Mg2Al2Se3Te2 (P-3m1), neutral Mg-on-Al antisite, 63-atom cell by HSE06+D3(BJ) → calculated largest energy gap near the Fermi level 2.651 eV, calculated ε(lowest unoccupied) − ε(highest occupied) 0.000 eV
A15 IrNb3, Lu incorporated on the Nb sublattice (Lu_Nb), 1 out of 24 by HSEsol → average DOS within approximately ±0.4 eV of the Fermi level 0.450 states/eV per atom
orthorhombic Ti-Nb-Ru compound Ti5NbRu6(0 0 1) surface (Immm, no. 71), 19.5 Å thin film by HSE → calculated VBM–CBM gap 0.00 eV
tetragonal In5N2P2Sb(1 0 0) surface (I-4m2, no. 119), 5.9 Å thin film by vdW-DF3-opt2 → average DOS within approximately ±0.2 eV of the Fermi level 0.141 states/eV per atom
Mg2PtSn (P4/mmm) by HSE (remark: doubtful: it includes the strain energy of another functional's geometry) → formation enthalpy -0.57 eV atom⁻¹
SrN6 (Fddd), (010) surface, 5.7 Å film by LDA → conduction band minimum below the vacuum level 2.26 eV
LaNi2In (P63/mmc), (11-20) surface, 11.0 Å film by r²SCAN → ⟨d_NN⟩ 2.553 Å, slab thickness between the outermost nuclei 9.411 Å, shortest interatomic distance 2.439 Å
triclinic Au3Te6Br2Cl (P1, no. 1) by LDA → calculated VBM–CBM gap 0.00 eV
CsNa2TaSe3S (Cm) by HSE → formation energy referenced to the I-42m phases of CsNa2TaS4 and CsNa2TaSe4 -0.541 meV/atom
cubic SrIrSi (strontium iridium silicide) (P2_13, no. 198), (0 0 1) surface plane, 12.9 Å thin film by SOGGA (remark: doubtful: it includes the strain energy of another functional's geometry) → surface energy 1.13 J m⁻²
rhombohedral Pb2SeTe (R3m, no. 160), As incorporated on the Se sublattice (As_Se), 1 out of 7 by LDA (remark: doubtful: it includes the strain energy of another functional's geometry) → energy of substitution 1.44 eV
orthorhombic Cd2SeTe (Pmm2, no. 25), neutral Te monovacancy (V_Te) (site 1 of 3), 24-atom cell, μ_i = μ_i(pure element) by MACE-MPA-0 (machine-learned potential) → formation energy E_f 2.40 eV
Sc4S5Se (C2/m), (010) surface, 5.5 Å film by HSE → calculated VBM–CBM gap 1.51 eV
Ca3Y3AgS8 (R-3m) by HSE → a 7.881 Å, c-axis length 19.49 Å
monoclinic Zn3CdS3Se(0 1 0) surface (Cm, no. 8), 9.8 Å thin film by LDA → conduction band minimum below the vacuum level 4.28 eV
SrRhSn (P4/nmm), (100) surface, 11.2 Å film by MS-PBEl (remark: doubtful: it includes the strain energy of another functional's geometry) → surface energy 0.67 J m⁻²
rhombohedral Zr2TiVC4 (zirconium titanium vanadium carbide) (R3m, no. 160), (11-20) surface plane, 7.9 Å thin film by vdW-DF2 → electron work function 4.03 eV
tetragonal Ca2Pt5P2 (calcium platinum phosphide) (P4/mmm, no. 123), Hf incorporated on the Ca sublattice (Hf_Ca) (16-fold site), 1 out of 8 by r2SCAN+SOC → average DOS within approximately ±0.4 eV of the Fermi level 0.287 states/eV per atom
tetragonal Rh5Sc2B2Si (P4/mbm, no. 127), C incorporated on the B sublattice (C_B), 1 out of 8 by N12 → average DOS within approximately ±0.4 eV of the Fermi level 0.299 states/eV per atom
SrCuO2, (100) film, about 9 Å thick, with Zn for the outermost Cu by GGA-PBEsol → electron work function 2.79 eV
tetragonal TcRb2Cl2Br4(1 0 1) surface (I4/mmm, no. 139), 17.5 Å thin film by SevenNet-l3i5 (machine-learned potential) → surface energy 0.04 J m⁻²
trigonal W2TiMoS8 (tungsten titanium molybdenum sulfide) (P3m1, no. 156), neutral S monovacancy (V_S) (site 6 of 8), 48-atom cell, μ_i = μ_i(pure element) by HSE06+D3(BJ) (remark: doubtful: it includes the strain energy of another functional's geometry) → formation energy E_f 4.23 eV
tetragonal UCuSb2 (uranium copper antimonide) (P4/nmm, no. 129), (1 0 0) surface plane, 8.6 Å thin film by GGA-PBEsol → calculated VBM–CBM gap 0.00 eV
PtTeCl2 (P-1) by rVV10 → CBM effective mass 0.47 m0
TiPdIn (P63/mmc), (10-10) surface, 16.0 Å film by r²SCAN → average DOS within approximately ±0.2 eV of the Fermi level 0.852 states/eV per atom
monoclinic Sn3GeS4Se4 (Pm, no. 6) by optB88-vdW (remark: doubtful: it includes the strain energy of another functional's geometry) → formation enthalpy -0.29 eV atom⁻¹
Ta2CrFe2Ru (C2/m) by LDA (remark: doubtful: it includes the strain energy of another functional's geometry) → formation energy referenced to the R-3m phases of Ta2CrFe3 and Ta2CrRu3 5.247 meV/atom
CsTlIn2I4 (P2/m), Rb substituting for Cs, 1 in 4 by HSE → energy of substitution 0.02 eV
hexagonal Ni2La2AsP(11-20) surface (P-6m2, no. 187), 8.1 Å thin film by r²SCAN → surface energy 1.33 J m⁻²
orthorhombic BeCdSe2 (beryllium cadmium selenide) (Pmc2_1, no. 26), (0 1 0) surface plane, 20.9 Å thin film by HSE12s → conduction band minimum below the vacuum level 3.30 eV
Sc3VO6 (R-3) by OFR2 → max. atomic spin moment m_s 1.756 Bohr magnetons
trigonal Zn4Cd4S5Te3 (P3m1, no. 156), neutral Te monovacancy (V_Te) (next to 4 Zn), 48-atom supercell by vdW-DF2 → calculated ε(lowest unoccupied) − ε(highest occupied) 0.000 eV